{"compound": "BN", "space_group": "F-43m", "system": "Mg on B's site next to Si on B's site, charge 0", "method": "r2SCAN meta-GGA", "remark": "such values missed their lab check, which had only other elements", "B 1s XPS binding energy shift from the pristine host (initial-state approximation, one atom 2.9 Å away from the defect center) [eV]": -0.16, "initial-state B 1s core-level binding-energy shift relative to the perfect crystal, averaged over 2 atoms 3.4 Å from the defect center (3rd highest value among 3 site types at that distance) [eV]": -0.26, "initial-state chemical shift of the boron 1s binding energy with respect to the defect-free host, averaged over 2 atoms 3.4 Å from the defect centre (2nd of 3 environments at that distance in descending order of value) [eV]": -0.19, "boron 1s initial-state chemical shift in binding energy, referenced to the perfect host and averaged over the 2 atoms in the highest-valued of 3 distinct sets located 3.4 Å from the centre of the defect [eV]": 0.39, "B 1s XPS binding energy shift from the pristine host (initial-state approximation, one atom 3.8 Å away from the defect center) [eV]": -0.25, "B 1s XPS binding energy shift from the pristine host (initial-state approximation, one atom 3.9 Å away from the defect center) [eV]": 0.30}
{"compound": "c-BAs", "system": "arsenic antisite on the boron site complexed with a silicon-on-boron substitution, net charge -1 e", "method": "r2SCAN meta-GGA", "remark": "such values missed their lab check, which had only other elements; one k-point can split like atoms by about 0.3 eV", "B 1s binding-energy shift from the defect-free crystal in the initial-state approximation (average of 2 atoms 3.0 Å from the defect center) [eV]": -0.26, "B 1s binding-energy shift from the defect-free crystal in the initial-state approximation (average of 2 atoms 3.2 Å from the defect center) [eV]": -0.41, "B 1s XPS binding energy shift from the pristine host (initial-state approximation, one atom 3.7 Å away from the defect center) [eV]": -0.17, "B 1s XPS binding energy shift from the pristine host (initial-state approximation, one atom 3.8 Å away from the defect center) [eV]": -0.15, "B 1s XPS binding energy shift from the pristine host (initial-state approximation, one atom 3.9 Å away from the defect center) [eV]": -0.22, "B 1s binding-energy shift from the defect-free crystal in the initial-state approximation (average of 2 atoms 4.7 Å from the defect center) [eV]": -0.40}